LDA predicts that WMoTe4 (Cm, monoclinic) (remark: doubtful: it includes the strain energy of another functional's geometry) has an E_form of -0.20 eV atom⁻¹.
PBEsol predicts that the (001) surface of rutile SnO2 (P42/mnm) (6.4 Å film) has an E_vac − E_CBM of 6.06 eV. When SnO2 (P42/mnm) is measured, the electron affinity is 4.3 eV.
PET-MAD-S 1.6 (machine-learned potential) gives the (100) surface of PbFCl-type BaFI (13.8 Å slab) a surface formation energy of 0.39 J/m².
PBEsol predicts that the (110) surface of rutile GeO2 (P42/mnm) (12.5 Å film) has a mean nearest-neighbour distance of 1.848 Å, a slab thickness d between the centres of the outermost atoms of 12.00 Å and a minimum atomic pair distance r_min of 1.800 Å.
PBEsol predicts that the (100) surface of MoAs2 (C2/m, monoclinic) (11.9 Å slab) has a mean nearest-neighbour distance of 2.543 Å, a slab thickness d between the centres of the outermost atoms of 10.13 Å and a minimum atomic pair distance r_min of 2.487 Å.
PBEsol gives the (001) surface of CoNiAl2 (P21) (4.6 Å film) a density of states within about 0.2 eV of the Fermi energy of 0.898 states/eV per atom.
RPBE gives CdI2-type FeBr2 (P-3m1, trigonal) a calculated energy gap of 0.00 eV.
PBE predicts that a neutral Mo vacancy in MoAl2 (P4/mmm, tetragonal) ((001)-oriented, in-plane biaxial strain of +0.75%, supercell size 48 atoms) has an average nearest-neighbor outward relaxation at the defect site of -0.044 Å and a maximum host-atom displacement of 0.104 Å.
PBE predicts that the (110) surface of rock-salt PbS (4.3 Å slab) has an E_vac − E_CBM of 3.07 eV. As measured, PbS (Fm-3m) has an electron affinity of 4.6 eV (300 K).
LDA gives the (11-20) surface of SrGaAl (P-6m2, hexagonal) (10.9 Å slab) a vacuum work function of 3.40 eV.
LDA gives the (11-20) surface of rhombohedral Bi (R-3m, rhombohedral) (11.3 Å slab) a vacuum work function of 4.30 eV. When Bi (A7, R-3m) is measured, the work function is 4.28 eV (thermionic).
LDA gives Mo4S5Te3 (Pm, monoclinic) an E_form of -0.71 eV atom⁻¹.